Relaxed structures from a DFT study of N(CH3)2 adsorbed on Si-terminated TaSi2(10-12) precovered with 11.8 Si per nm²

They can include metastable forms and reference structures, such as a clean host or a free molecule. Learned potentials proposed many of the starting structures, and made any amorphous part.

A slab (C2H6NSi78Ta27), relaxed in rev-vdW-DF2 with the first 45 atoms held:
114
Lattice="14.3049 0 0 -4.6427 10.6756 0 0 0 27.5" pbc="T T F"
Si 10.787 1.638 6
Si 6.519 2.264 6.038
Si -0.298 5.197 6
Si 9.74 5.822 6.038
Si 2.923 8.755 6
Si -1.344 9.381 6.038
Si 13.721 0.529 6.488
Si 2.636 4.087 6.488
Si 5.857 7.646 6.488
Ta 8.317 0.564 6.88
Si 4.068 1.101 6.86
Ta 11.538 4.123 6.88
Si 7.289 4.66 6.86
Ta 0.454 7.681 6.88
Si 10.509 8.218 6.86
Ta 0.257 3.004 7.31
Ta 3.478 6.563 7.31
Ta 6.698 10.121 7.31
Ta 1.67 0.107 7.74
Ta 4.891 3.665 7.74
Ta 8.112 7.224 7.74
Si 9.069 3.049 7.759
Si -2.015 6.607 7.759
Si 1.205 10.166 7.759
Si 12.182 1.921 8.132
Si 1.098 5.48 8.132
Si 4.319 9.038 8.132
Si 6.761 2.045 8.581
Si 2.493 2.671 8.62
Si 9.981 5.604 8.581
Si 5.714 6.229 8.62
Si -1.103 9.162 8.581
Si 8.935 9.788 8.62
Si 9.695 0.936 9.069
Si -1.389 4.494 9.069
Si 1.831 8.053 9.069
Si 0.042 1.508 9.442
Si 3.263 5.067 9.442
Si 6.483 8.625 9.442
Ta 4.291 0.971 9.461
Ta 7.512 4.53 9.461
Ta 10.733 8.088 9.461
Ta 10.536 3.411 9.891
Ta -0.548 6.97 9.891
Ta 2.672 10.528 9.891
Si 5.047 3.469 10.302
Si 8.243 7.006 10.285
Ta 4.081 7.635 10.334
Si -2.827 10.56 10.29
Ta 11.936 0.52 10.355
Ta 0.861 4.082 10.351
Si 8.18 2.298 10.717
Si 11.388 5.868 10.667
Si 0.299 9.409 10.696
Si 5.971 6.023 11.136
Si 9.191 9.605 11.14
Si 2.752 2.48 11.16
Si 12.788 3.104 11.196
Si 4.905 10.143 11.182
Si 1.687 6.641 11.285
Si 5.686 1.354 11.626
Si 8.889 4.884 11.639
Si -2.157 8.428 11.662
Ta 3.552 4.949 12.023
Ta 0.314 1.403 12.05
Si 10.368 1.937 12.147
Si -0.738 5.497 12.121
Ta 6.775 8.495 12.097
Si 2.465 9.008 12.1
Ta 9.718 7.374 12.333
Ta 3.225 0.235 12.387
Ta 6.511 3.808 12.405
Ta 11.1 4.497 12.841
Ta 7.854 0.884 12.933
Si 12.118 0.292 13.018
Si 1.209 3.902 12.971
Si 4.266 7.367 12.951
Ta 0.05 8.041 12.957
Si 4.212 2.647 13.252
Si 7.401 6.182 13.299
Si -3.683 9.723 13.261
Si 0.883 10.444 13.521
Si 12.85 2.645 13.647
Si 8.937 3.26 13.681
Si -2.441 6.865 13.693
Si 5.278 10.168 13.661
Si 1.838 1.691 14.188
Si 5.153 5.198 14.231
Si 2.38 8.049 14.437
Si 8.494 8.688 14.352
Si 0.194 5.783 14.461
Si 2.56 5.651 14.572
Si 9.354 6.324 14.728
Si 6.01 7.677 14.725
Si 13.888 0.499 14.782
Si -1.337 9.784 14.78
Si 6.908 3.014 14.855
Si -1.736 4.402 15.156
Si 6.719 0.761 15.392
Si 3.542 2.727 15.526
Si 3.764 9.785 15.521
Si 10.163 4.258 15.591
Si -1.253 7.554 15.57
Si 4.428 0.631 16.208
Si 3.977 4.919 16.362
H -0.205 8.925 17.762
N 4.419 0.359 17.918
H 4.501 2.416 18.407
C 0.122 9.72 18.448
H 1.215 9.613 18.609
C 4.798 1.442 18.821
H 5.891 1.462 19.006
H -0.382 9.561 19.416
H 4.292 1.311 19.792

A slab (C2H6NSi78Ta27), relaxed in rev-vdW-DF2 with the first 45 atoms held:
114
Lattice="14.3049 0 0 -4.6427 10.6756 0 0 0 27.5" pbc="T T F"
Si 10.787 1.638 6
Si 6.519 2.264 6.038
Si -0.298 5.197 6
Si 9.74 5.822 6.038
Si 2.923 8.755 6
Si -1.344 9.381 6.038
Si 13.721 0.529 6.488
Si 2.636 4.087 6.488
Si 5.857 7.646 6.488
Ta 8.317 0.564 6.88
Si 4.068 1.101 6.86
Ta 11.538 4.123 6.88
Si 7.289 4.66 6.86
Ta 0.454 7.681 6.88
Si 10.509 8.218 6.86
Ta 0.257 3.004 7.31
Ta 3.478 6.563 7.31
Ta 6.698 10.121 7.31
Ta 1.67 0.107 7.74
Ta 4.891 3.665 7.74
Ta 8.112 7.224 7.74
Si 9.069 3.049 7.759
Si -2.015 6.607 7.759
Si 1.205 10.166 7.759
Si 12.182 1.921 8.132
Si 1.098 5.48 8.132
Si 4.319 9.038 8.132
Si 6.761 2.045 8.581
Si 2.493 2.671 8.62
Si 9.981 5.604 8.581
Si 5.714 6.229 8.62
Si -1.103 9.162 8.581
Si 8.935 9.788 8.62
Si 9.695 0.936 9.069
Si -1.389 4.494 9.069
Si 1.831 8.053 9.069
Si 0.042 1.508 9.442
Si 3.263 5.067 9.442
Si 6.483 8.625 9.442
Ta 4.291 0.971 9.461
Ta 7.512 4.53 9.461
Ta 10.733 8.088 9.461
Ta 10.536 3.411 9.891
Ta -0.548 6.97 9.891
Ta 2.672 10.528 9.891
Si 5.046 3.463 10.303
Si 8.243 7.008 10.281
Ta 4.081 7.639 10.338
Si -2.829 10.556 10.284
Ta 11.938 0.519 10.356
Ta 0.862 4.082 10.359
Si 8.187 2.293 10.712
Si 11.39 5.865 10.668
Si 0.3 9.412 10.7
Si 5.971 6.023 11.134
Si 9.19 9.601 11.136
Si 2.75 2.478 11.159
Si 12.788 3.104 11.191
Si 4.903 10.145 11.175
Si 1.689 6.648 11.292
Si 5.674 1.349 11.639
Si 8.902 4.883 11.629
Si -2.15 8.415 11.66
Ta 3.546 4.948 12.049
Ta 0.312 1.395 12.051
Si 10.375 1.937 12.149
Si -0.742 5.495 12.119
Ta 6.769 8.496 12.103
Si 2.451 9.019 12.096
Ta 9.72 7.373 12.322
Ta 3.224 0.222 12.364
Ta 6.529 3.801 12.39
Ta 11.105 4.499 12.847
Ta 7.843 0.897 12.937
Si 4.277 7.389 12.946
Si 12.139 0.294 13.016
Si 1.185 3.866 12.989
Ta 0.054 8.042 12.953
Si -3.679 9.721 13.238
Si 4.213 2.649 13.257
Si 7.428 6.182 13.279
Si 12.869 2.652 13.643
Si 5.291 10.217 13.642
Si 0.869 10.452 13.599
Si 8.935 3.266 13.664
Si -2.452 6.878 13.699
Si 1.891 1.654 14.186
Si 5.222 5.25 14.164
Si 8.501 8.693 14.34
Si 2.409 8.106 14.447
Si 2.453 5.727 14.485
Si 0.111 5.768 14.462
Si 9.359 6.348 14.731
Si 6.032 7.666 14.727
Si 13.909 0.485 14.788
Si 6.897 3.003 14.839
Si -1.245 9.816 14.781
Si -1.76 4.357 15.193
Si 6.757 0.768 15.428
Si 3.82 9.826 15.498
Si 3.708 2.397 15.564
Si 10.127 4.265 15.58
Si -1.247 7.593 15.564
Si 3.84 4.675 16.035
Si 4.636 0.387 16.489
H 2.85 6.962 17.403
N 4.085 5.266 17.63
H 4.479 7.324 18.04
H 5.348 3.655 18.147
C 3.651 6.59 18.058
C 5.107 4.674 18.484
H 6.041 5.267 18.479
H 3.256 6.541 19.088
H 4.743 4.613 19.525

A slab (C2H6NSi78Ta27), relaxed in rev-vdW-DF2 with the first 45 atoms held:
114
Lattice="14.3049 0 0 -4.6427 10.6756 0 0 0 27.5" pbc="T T F"
Si 10.787 1.638 6
Si 6.519 2.264 6.038
Si -0.298 5.197 6
Si 9.74 5.822 6.038
Si 2.923 8.755 6
Si -1.344 9.381 6.038
Si 13.721 0.529 6.488
Si 2.636 4.087 6.488
Si 5.857 7.646 6.488
Ta 8.317 0.564 6.88
Si 4.068 1.101 6.86
Ta 11.538 4.123 6.88
Si 7.289 4.66 6.86
Ta 0.454 7.681 6.88
Si 10.509 8.218 6.86
Ta 0.257 3.004 7.31
Ta 3.478 6.563 7.31
Ta 6.698 10.121 7.31
Ta 1.67 0.107 7.74
Ta 4.891 3.665 7.74
Ta 8.112 7.224 7.74
Si 9.069 3.049 7.759
Si -2.015 6.607 7.759
Si 1.205 10.166 7.759
Si 12.182 1.921 8.132
Si 1.098 5.48 8.132
Si 4.319 9.038 8.132
Si 6.761 2.045 8.581
Si 2.493 2.671 8.62
Si 9.981 5.604 8.581
Si 5.714 6.229 8.62
Si -1.103 9.162 8.581
Si 8.935 9.788 8.62
Si 9.695 0.936 9.069
Si -1.389 4.494 9.069
Si 1.831 8.053 9.069
Si 0.042 1.508 9.442
Si 3.263 5.067 9.442
Si 6.483 8.625 9.442
Ta 4.291 0.971 9.461
Ta 7.512 4.53 9.461
Ta 10.733 8.088 9.461
Ta 10.536 3.411 9.891
Ta -0.548 6.97 9.891
Ta 2.672 10.528 9.891
Si 5.046 3.462 10.303
Si 8.243 7.008 10.281
Ta 4.081 7.639 10.338
Si -2.829 10.556 10.284
Ta 11.938 0.519 10.356
Ta 0.862 4.082 10.359
Si 8.186 2.293 10.713
Si 11.39 5.865 10.668
Si 0.3 9.412 10.7
Si 5.971 6.023 11.134
Si 9.19 9.601 11.136
Si 2.751 2.478 11.158
Si 12.788 3.104 11.191
Si 4.903 10.144 11.175
Si 1.689 6.648 11.291
Si 5.674 1.35 11.639
Si 8.902 4.883 11.629
Si -2.15 8.415 11.66
Ta 3.546 4.948 12.049
Ta 0.311 1.395 12.051
Si 10.375 1.937 12.15
Si -0.743 5.495 12.118
Ta 6.769 8.496 12.103
Si 2.451 9.019 12.096
Ta 9.72 7.373 12.322
Ta 3.224 0.222 12.364
Ta 6.529 3.801 12.389
Ta 11.105 4.499 12.848
Ta 7.843 0.897 12.938
Si 4.277 7.388 12.947
Si 12.139 0.293 13.016
Si 1.185 3.866 12.989
Ta 0.054 8.042 12.953
Si -3.679 9.721 13.238
Si 4.213 2.649 13.257
Si 7.428 6.181 13.279
Si 12.868 2.651 13.643
Si 5.29 10.217 13.642
Si 0.869 10.452 13.599
Si 8.934 3.266 13.664
Si -2.452 6.878 13.7
Si 1.89 1.654 14.185
Si 5.221 5.249 14.165
Si 8.501 8.693 14.34
Si 2.41 8.11 14.447
Si 2.451 5.73 14.483
Si 0.109 5.766 14.46
Si 9.36 6.347 14.73
Si 6.032 7.665 14.728
Si 13.909 0.485 14.788
Si 6.896 3.004 14.839
Si -1.246 9.816 14.781
Si -1.76 4.355 15.193
Si 6.757 0.769 15.428
Si 3.821 9.829 15.499
Si 3.706 2.397 15.563
Si 10.127 4.265 15.58
Si -1.246 7.593 15.564
Si 3.835 4.675 16.034
Si 4.635 0.388 16.488
H 2.874 6.98 17.392
N 4.077 5.263 17.63
H 4.504 7.313 18.042
C 3.663 6.594 18.054
H 5.307 3.63 18.157
C 5.081 4.653 18.492
H 6.026 5.23 18.494
H 3.259 6.554 19.08
H 4.708 4.598 19.53

A slab (C2H6NSi78Ta27), relaxed in rev-vdW-DF2 with the first 45 atoms held:
114
Lattice="14.3049 0 0 -4.6427 10.6756 0 0 0 27.5" pbc="T T F"
Si 10.787 1.638 6
Si 6.519 2.264 6.038
Si -0.298 5.197 6
Si 9.74 5.822 6.038
Si 2.923 8.755 6
Si -1.344 9.381 6.038
Si 13.721 0.529 6.488
Si 2.636 4.087 6.488
Si 5.857 7.646 6.488
Ta 8.317 0.564 6.88
Si 4.068 1.101 6.86
Ta 11.538 4.123 6.88
Si 7.289 4.66 6.86
Ta 0.454 7.681 6.88
Si 10.509 8.218 6.86
Ta 0.257 3.004 7.31
Ta 3.478 6.563 7.31
Ta 6.698 10.121 7.31
Ta 1.67 0.107 7.74
Ta 4.891 3.665 7.74
Ta 8.112 7.224 7.74
Si 9.069 3.049 7.759
Si -2.015 6.607 7.759
Si 1.205 10.166 7.759
Si 12.182 1.921 8.132
Si 1.098 5.48 8.132
Si 4.319 9.038 8.132
Si 6.761 2.045 8.581
Si 2.493 2.671 8.62
Si 9.981 5.604 8.581
Si 5.714 6.229 8.62
Si -1.103 9.162 8.581
Si 8.935 9.788 8.62
Si 9.695 0.936 9.069
Si -1.389 4.494 9.069
Si 1.831 8.053 9.069
Si 0.042 1.508 9.442
Si 3.263 5.067 9.442
Si 6.483 8.625 9.442
Ta 4.291 0.971 9.461
Ta 7.512 4.53 9.461
Ta 10.733 8.088 9.461
Ta 10.536 3.411 9.891
Ta -0.548 6.97 9.891
Ta 2.672 10.528 9.891
Si 5.047 3.469 10.303
Si 8.243 7.006 10.285
Ta 4.081 7.635 10.334
Si -2.827 10.56 10.29
Ta 11.936 0.52 10.355
Ta 0.86 4.082 10.351
Si 8.18 2.298 10.717
Si 11.388 5.868 10.667
Si 0.3 9.409 10.696
Si 5.971 6.022 11.136
Si 9.191 9.605 11.14
Si 2.752 2.48 11.161
Si 12.788 3.104 11.195
Si 4.905 10.143 11.182
Si 1.687 6.641 11.285
Si 5.686 1.354 11.625
Si 8.889 4.884 11.639
Si -2.157 8.427 11.661
Ta 3.552 4.948 12.024
Ta 0.313 1.403 12.05
Si 10.368 1.937 12.146
Si -0.738 5.497 12.122
Ta 6.775 8.495 12.097
Si 2.466 9.007 12.099
Ta 9.719 7.374 12.333
Ta 3.225 0.235 12.386
Ta 6.511 3.807 12.406
Ta 11.1 4.498 12.841
Ta 7.855 0.884 12.932
Si 12.118 0.292 13.018
Si 1.21 3.903 12.972
Si 4.266 7.367 12.951
Ta 0.051 8.041 12.957
Si 4.211 2.646 13.254
Si 7.402 6.181 13.299
Si -3.682 9.722 13.262
Si 0.885 10.443 13.518
Si 12.849 2.644 13.646
Si 8.938 3.259 13.68
Si -2.44 6.866 13.693
Si 5.278 10.167 13.661
Si 1.836 1.69 14.187
Si 5.152 5.199 14.231
Si 2.38 8.044 14.437
Si 8.494 8.685 14.352
Si 0.194 5.785 14.463
Si 2.559 5.649 14.579
Si 9.354 6.324 14.728
Si 6.011 7.676 14.725
Si 13.89 0.496 14.783
Si -1.331 9.782 14.778
Si 6.909 3.015 14.856
Si -1.736 4.4 15.155
Si 6.72 0.763 15.39
Si 3.536 2.725 15.53
Si 3.761 9.784 15.52
Si 10.163 4.258 15.589
Si -1.254 7.554 15.573
Si 4.431 0.631 16.206
Si 3.98 4.917 16.364
H 0.039 8.921 17.687
N 4.433 0.334 17.912
C 0.267 9.722 18.406
H 4.305 2.373 18.459
H 1.361 9.73 18.584
C 4.69 1.422 18.851
H 5.771 1.543 19.058
H -0.233 9.475 19.358
H 4.183 1.212 19.808

A slab (Si78Ta27), relaxed in rev-vdW-DF2 with the first 45 atoms held:
105
Lattice="14.3049 0 0 -4.6427 10.6756 0 0 0 27.5" pbc="T T F"
Si 10.787 1.638 6
Si 6.519 2.264 6.038
Si -0.298 5.197 6
Si 9.74 5.822 6.038
Si 2.923 8.755 6
Si -1.344 9.381 6.038
Si 13.721 0.529 6.488
Si 2.636 4.087 6.488
Si 5.857 7.646 6.488
Ta 8.317 0.564 6.88
Si 4.068 1.101 6.86
Ta 11.538 4.123 6.88
Si 7.289 4.66 6.86
Ta 0.454 7.681 6.88
Si 10.509 8.218 6.86
Ta 0.257 3.004 7.31
Ta 3.478 6.563 7.31
Ta 6.698 10.121 7.31
Ta 1.67 0.107 7.74
Ta 4.891 3.665 7.74
Ta 8.112 7.224 7.74
Si 9.069 3.049 7.759
Si -2.015 6.607 7.759
Si 1.205 10.166 7.759
Si 12.182 1.921 8.132
Si 1.098 5.48 8.132
Si 4.319 9.038 8.132
Si 6.761 2.045 8.581
Si 2.493 2.671 8.62
Si 9.981 5.604 8.581
Si 5.714 6.229 8.62
Si -1.103 9.162 8.581
Si 8.935 9.788 8.62
Si 9.695 0.936 9.069
Si -1.389 4.494 9.069
Si 1.831 8.053 9.069
Si 0.042 1.508 9.442
Si 3.263 5.067 9.442
Si 6.483 8.625 9.442
Ta 4.291 0.971 9.461
Ta 7.512 4.53 9.461
Ta 10.733 8.088 9.461
Ta 10.536 3.411 9.891
Ta -0.548 6.97 9.891
Ta 2.672 10.528 9.891
Si 5.049 3.465 10.302
Si 8.243 7.004 10.287
Ta 4.082 7.638 10.335
Si -2.828 10.559 10.284
Ta 11.938 0.521 10.356
Ta 0.862 4.088 10.357
Si 8.185 2.293 10.718
Si 11.392 5.867 10.668
Si 0.305 9.413 10.7
Si 2.75 2.481 11.149
Si 5.97 6.02 11.135
Si 9.188 9.605 11.14
Si 12.788 3.102 11.196
Si 4.904 10.147 11.181
Si 1.688 6.65 11.287
Si 8.892 4.882 11.64
Si 5.674 1.346 11.652
Si -2.158 8.422 11.655
Ta 3.551 4.951 12.016
Ta 0.325 1.405 12.055
Si 10.365 1.938 12.149
Si -0.737 5.499 12.136
Ta 6.768 8.495 12.099
Si 2.452 9.026 12.103
Ta 9.72 7.375 12.333
Ta 3.222 0.228 12.362
Ta 6.518 3.801 12.414
Ta 11.105 4.501 12.84
Ta 7.856 0.886 12.929
Si 4.262 7.374 12.945
Ta 0.05 8.05 12.947
Si 12.127 0.294 13.02
Si 1.21 3.901 12.989
Si 4.193 2.652 13.226
Si -3.681 9.732 13.247
Si 7.401 6.177 13.294
Si 0.862 10.456 13.64
Si 12.881 2.659 13.652
Si 8.943 3.26 13.69
Si -2.437 6.875 13.701
Si 5.282 10.185 13.655
Si 1.927 1.703 14.195
Si 5.139 5.202 14.225
Si 8.483 8.701 14.344
Si 2.35 7.957 14.421
Si 0.192 5.847 14.493
Si 2.553 5.553 14.623
Si 9.352 6.334 14.724
Si 6.016 7.666 14.718
Si 13.909 0.508 14.772
Si 6.875 2.949 14.822
Si -1.273 9.798 14.765
Si -1.742 4.418 15.146
Si 6.799 0.73 15.451
Si 3.711 2.602 15.55
Si 3.771 9.705 15.457
Si 10.156 4.269 15.582
Si -1.259 7.591 15.589
Si 4.605 0.495 16.344
Si 4.004 4.831 16.365
